With r2SCAN meta-GGA, we obtain for As_In near the HfO2/In-terminated InAs(001) interface (3.5 Å into the InAs from interface 2, the lower cation-terminated (001) face of InAs against HfO2, at a site bonded to 4 As) (remark: one site in one model; the same calculation in HSE06 missed its lab check) an effective Hubbard correlation energy U of the defect at charge +1 of -0.03 eV and an effective Hubbard correlation energy U of the defect at charge 0 of 0.87 eV. With HSE06 hybrid DFT, we obtain for an In vacancy near the pseudomorphic In0.5Ga0.5As/InP(001) interface (2.2 Å inside the In0.5Ga0.5As layer from interface no. 1, 4-fold As coordination) (remark: one site in one model; the defect moves or rebonds away from this site; not converged with the cell's size; this method missed its lab check) an effective Hubbard correlation energy U of the defect at charge +1 of 1.13 eV. With TASK, we obtain for a V_Ge center in the near-interface region of SiO2-on-Si0.75Ge0.25(110) with Si0.75Ge0.25 strained in plane to Si (distance into Si0.75Ge0.25 from interface 1: 2.9 Å, first coordination shell of 1 Ge and 3 Si) (remark: one site in one model; a nearby site is lower; a lower state of another sort isn't counted; not converged with the cell's size; the same calculation in HSE06 missed its lab check) an effective Hubbard correlation energy U of the defect at charge 0 of 0.78 eV. With TASK, we obtain for an O vacancy near the interface of orthorhombic HfO2(100) on amorphous SiO2 (3.0 Å into the orthorhombic HfO2 from interface 1, at a site bonded to 4 Hf) (remark: one site in one model; the same calculation in HSE06 missed its lab check) an effective Hubbard correlation energy U of the defect at charge +1 of 0.26 eV, an effective Hubbard correlation energy U of the defect at charge 0 of 1.33 eV and an effective Hubbard correlation energy U of the defect at charge -1 of -0.20 eV. With HISS, we obtain for near-interface H interstitial in HfSiO4/Si(001) (7.9 Å inside the Si at interface 2, the lower (001) face against HfSiO4, bonds to 2 Si in the +1 charge state and to 1 Si in the -1 charge state) (remark: one site in one model; the same calculation in HSE06 missed its lab check) an effective Hubbard correlation energy U of the defect at charge 0 of -0.07 eV. Calculations on interstitial carbon near the 4H-SiC(1-100)/SiO2 interface (d = 1.1 Å into a-SiO2 (interface 1), coordination 1 C + 1 O for charge +2 and 1 O + 2 Si for charge -2) with r2SCAN meta-GGA (remark: one site in one model; includes a wider rearrangement of the stack; its rebonding leaves an atom further out short of a bond; the defect moves or rebonds away from this site; its depth differs with its charge; the same calculation in HSE06 missed its lab check) yield an effective Hubbard correlation energy U of the defect at charge +1 of 0.70 eV and an effective Hubbard correlation energy U of the defect at charge 0 of 0.77 eV. Calculations on an O vacancy near the interface of amorphous Al2O3 on single-layer MoS2 (at a depth of 5.3 Å in amorphous Al2O3 from interface 2, 3-fold coordinated by Al) with HISS (remark: one site in one model; a nearby site is lower; a lower state of another sort isn't counted; not converged with the cell's size; a lower structure may be missing; the same calculation in HSE06 missed its lab check) yield an effective Hubbard correlation energy U of the defect at charge +1 of -1.31 eV. With HISS, we obtain for an N vacancy near the interface of SiO2 on Si3N4 (model 2) (4.9 Å into the amorphous Si3N4 from interface 2, at a site bonded to 3 Si) (remark: one site in one model; the carrier is trapped on other atoms nearby; its rebonding leaves an atom further out short of a bond; the same calculation in HSE06 missed its lab check) an effective Hubbard correlation energy U of the defect at charge +2 of -0.80 eV. Calculations on V_Ge near the HfO2/Ge(001) interface (in Ge, 4.7 Å from interface 1 (upper Ge(001) face in contact with HfO2), site coordinated by 4 Ge) with HISS (remark: one site in one model; the same calculation in HSE06 missed its lab check) yield an effective Hubbard correlation energy U of the defect at charge +1 of 0.21 eV. With HISS, we obtain for an N vacancy in the near-interface region of SiO2 on polar-face Al0.25Ga0.75N (interface 2: N-polar Al0.25Ga0.75N(000-1) against SiO2, site 5.9 Å into Al0.25Ga0.75N with 2 Al and 2 Ga neighbours) (remark: one site in one model; the same calculation in HSE06 missed its lab check) an effective Hubbard correlation energy U of the defect at charge 0 of 0.10 eV. Calculations on a vacancy on the Ge site near the interface of HfO2/SiO2 on Si0.75Ge0.25(001) pseudomorphic to Si (depth 4.5 Å into Si0.75Ge0.25 from interface 4 (bottom Si0.75Ge0.25(001)/SiO2 interface), bonded to 1 Ge and 3 Si) with r2SCAN meta-GGA (remark: one site in one model; a nearby site is lower; a lower state of another sort isn't counted; not converged with the cell's size; the same calculation in HSE06 missed its lab check) yield an effective Hubbard correlation energy U of the defect at charge 0 of 0.26 eV and an effective Hubbard correlation energy U of the defect at charge -1 of 0.22 eV. With r2SCAN meta-GGA, we obtain for gallium interstitial near the heterointerface of an amorphous HfO2 film on amorphous In3GaZn2O8 (0.0 Å into the amorphous In3GaZn2O8 from interface 2, bonded to 4 O at charge +3, bonded to 1 Ga + 3 O at charge +1) (remark: one site in one model; includes a wider rearrangement of the stack; not converged with the cell's size; the same calculation in HSE06 missed its lab check) an effective Hubbard correlation energy U of the defect at charge +2 of -1.81 eV. With HISS, we obtain for Cu_Ga near the a-Al2O3/a-InGa3Zn2O8 interface (at a depth of 0.4 Å in amorphous InGa3Zn2O8 from interface 1, 4-fold coordinated by O) (remark: one site in one model; includes a wider rearrangement of the stack; not converged with the cell's size; its depth differs with its charge) an effective Hubbard correlation energy U of the defect at charge +2 of 1.39 eV and an effective Hubbard correlation energy U of the defect at charge +1 of -0.29 eV. Calculations on a Ge vacancy near the interface of SiO2 on relaxed Si0.25Ge0.75(001) (4.7 Å into the Si0.25Ge0.75 from interface 2, at a site bonded to 3 Ge + 1 Si) with r2SCAN meta-GGA (remark: one site in one model; a nearby site is lower; a lower state of another sort isn't counted; includes a wider rearrangement of the stack; the carrier is trapped on other atoms nearby; the same calculation in HSE06 missed its lab check) yield an effective Hubbard correlation energy U of the defect at charge +1 of 0.15 eV. Calculations on an interstitial H defect in the near-interface region of an amorphous HfO2/monolayer WS2 stack (at a depth of 4.3 Å in amorphous HfO2 from interface 1, bonded to 1 Hf + 1 O for q = +1 and to 2 Hf for q = -1) with TASK (remark: one site in one model; its depth differs with its charge; the same calculation in HSE06 missed its lab check) yield an effective Hubbard correlation energy U of the defect at charge 0 of -4.07 eV. With HSE06 hybrid DFT, we obtain for a near-interface P vacancy, Al2O3 on In-terminated (001) InP (site 2.0 Å inside InP from interface 1, where the upper (001) face of InP, terminated by cations, meets Al2O3, with 4 In nearest neighbours) (remark: one site in one model; includes a wider rearrangement of the stack; not converged with the cell's size; a charge may be bound only by the small cell; this method missed its lab check) an effective Hubbard correlation energy U of the defect at charge 0 of 0.06 eV. With TASK, we obtain for an O vacancy near the interface of ZrO2/SiO2 on Si(001) (4.7 Å into the amorphous ZrO2 from interface 3, the second interface of SiO2 with ZrO2, at a site bonded to 3 Zr) (remark: one site in one model; not converged with the cell's size; the same calculation in HSE06 missed its lab check) an effective Hubbard correlation energy U of the defect at charge 0 of 0.45 eV. Calculations on a Ga vacancy near the interface of Al2SiO5 on GaN(0001) (0.8 Å into the GaN from interface 1, the Ga face, (0001), of GaN against Al2SiO5, at a site bonded to 3 N + 1 O) with TASK (remark: one site in one model; the defect moves or rebonds away from this site; includes a wider rearrangement of the stack; not converged with the cell's size; the same calculation in HSE06 missed its lab check) yield an effective Hubbard correlation energy U of the defect at charge +3 of 1.49 eV and an effective Hubbard correlation energy U of the defect at charge +2 of 0.17 eV. Calculations on an O vacancy near the interface of amorphous La2O3 on amorphous SiO2 (0.1 Å into the amorphous SiO2 from interface 2, at a site bonded to 2 La + 1 Si) with r2SCAN meta-GGA (remark: one site in one model; a nearby site is lower; a lower state of another sort isn't counted; includes a wider rearrangement of the stack; not converged with the cell's size; the same calculation in HSE06 missed its lab check) yield an effective Hubbard correlation energy U of the defect at charge +1 of -0.86 eV. With HISS, we obtain for V_O near the a-La2O3/a-HfO2 interface (at a depth of 5.7 Å in amorphous La2O3 from interface 1, 4-fold coordinated by La) (remark: one site in one model; includes a wider rearrangement of the stack; not converged with the cell's size; the same calculation in HSE06 missed its lab check) an effective Hubbard correlation energy U of the defect at charge -1 of 0.44 eV. Calculations on an O vacancy near the interface of HfO2 on GaN(0001) (1.5 Å into the amorphous HfO2 from interface 2, the N face, (000-1), of GaN against HfO2, at a site bonded to 3 Hf) with TASK (remark: one site in one model; a nearby site is lower; a lower state of another sort isn't counted; the defect moves or rebonds away from this site; a lower structure may be missing; the same calculation in HSE06 missed its lab check) yield an effective Hubbard correlation energy U of the defect at charge +1 of 2.39 eV. With HSE06 hybrid DFT, we obtain for near-interface O interstitial in HfO2/Si(001) (0.6 Å into the Si from interface 2, the lower (001) face of Si against HfO2, bonded to 2 Si at charge 0, bonded to 1 Hf + 1 Si at charge -2) (remark: one site in one model; includes a wider rearrangement of the stack; its rebonding leaves an atom further out short of a bond; the defect moves or rebonds away from this site; its depth differs with its charge; this method missed its lab check) an effective Hubbard correlation energy U of the defect at charge -1 of -0.60 eV. With HISS, we obtain for oxygen interstitial near the heterointerface of an amorphous Al2O3 film on amorphous In3GaZn2O8 (located 6.2 Å from interface 2 within a-In3GaZn2O8, at q = +2 bonded to 1 In + 2 O, at q = -2 bonded to 2 In + 1 Zn) (remark: one site in one model; the defect moves or rebonds away from this site; its depth differs with its charge; the same calculation in HSE06 missed its lab check) an effective Hubbard correlation energy U of the defect at charge 0 of 1.00 eV. With HISS, we obtain for N-on-O substitution near the SiO2/polar GaN interfaces (a-SiO2/GaN(0001) Ga-face, interface 1, 0.7 Å into the a-SiO2, site bonded to 2 Ga and 1 Si) (remark: one site in one model; the same calculation in HSE06 missed its lab check) an effective Hubbard correlation energy U of the defect at charge 0 of 1.30 eV. With HISS, we obtain for N_Si close to the SiO2–Si(001) interface (1.5 Å on the Si side of interface 2, site with 2 O and 2 Si bonded neighbours) (remark: one site in one model; a nearby site is lower; a lower state of another sort isn't counted; includes a wider rearrangement of the stack; its rebonding leaves an atom further out short of a bond; the same calculation in HSE06 missed its lab check) an effective Hubbard correlation energy U of the defect at charge 0 of 0.68 eV, an effective Hubbard correlation energy U of the defect at charge -1 of 3.61 eV and an effective Hubbard correlation energy U of the defect at charge -2 of -2.50 eV. Calculations on Cu_Ga near the a-Al2O3/a-InGaZnO4 interface (at a depth of 0.5 Å in amorphous InGaZnO4 from interface 2, 5-fold coordinated by O) with TASK (remark: one site in one model) yield an effective Hubbard correlation energy U of the defect at charge -1 of 1.44 eV. Calculations on an interstitial H defect in the near-interface region of an amorphous Al2O3/bixbyite In2O3(001) stack (interface 1, 7.3 Å deep in bixbyite In2O3, binds 1 O when in charge state +1 and 2 In when in charge state -1) with r2SCAN meta-GGA (remark: one site in one model; its depth differs with its charge; the same calculation in HSE06 missed its lab check) yield an effective Hubbard correlation energy U of the defect at charge 0 of -2.79 eV. With r²SCAN+rVV10, we obtain for a near-interface W vacancy in the amorphous HfO2/monolayer WSe2 stack (depth 3.2 Å in the WSe2 monolayer from interface 2, 6 Se neighbours) (remark: one site in one model; the carrier is trapped on other atoms nearby; a broken-symmetry spin state; the same calculation in HSE06 missed its lab check) an effective Hubbard correlation energy U of the defect at charge -1 of 0.40 eV. With r2SCAN meta-GGA, we obtain for nitrogen vacancy near the Si3N4/Si(111) interface (at a depth of 2.4 Å in amorphous Si3N4 from interface 1, 3-fold coordinated by Si) (remark: one site in one model; the defect moves or rebonds away from this site; the same calculation in HSE06 missed its lab check) an effective Hubbard correlation energy U of the defect at charge 0 of -2.56 eV. Calculations on O interstitial defect in the vicinity of the monoclinic ZrO2(001)/a-SiO2 interface (2.4 Å into the monoclinic ZrO2 from interface 1, bonded to 1 O at charge +2, bonded to 1 Si + 1 Zr at charge -2) with r2SCAN meta-GGA (remark: one site in one model; the defect moves or rebonds away from this site; the same calculation in HSE06 missed its lab check) yield an effective Hubbard correlation energy U of the defect at charge 0 of 1.14 eV and an effective Hubbard correlation energy U of the defect at charge -1 of -0.25 eV. With HSE06 hybrid DFT, we obtain for a Si vacancy near the interface of Al2O3 on Si(001) (0.2 Å into the Si from interface 1, the upper (001) face of Si against Al2O3, at a site bonded to 2 O + 2 Si) (remark: one site in one model; includes a wider rearrangement of the stack; the carrier is trapped on other atoms nearby; its rebonding leaves an atom further out short of a bond; not converged with the cell's size; this method missed its lab check) an effective Hubbard correlation energy U of the defect at charge -1 of -0.26 eV. Calculations on an O vacancy near the a-Al2O3/ZnO(11-20) interface (at a depth of 5.3 Å in amorphous Al2O3 from interface 1, 3-fold coordinated by Al) with HISS (remark: one site in one model; includes a wider rearrangement of the stack; not converged with the cell's size; a lower structure may be missing; the same calculation in HSE06 missed its lab check) yield an effective Hubbard correlation energy U of the defect at charge +1 of -1.83 eV.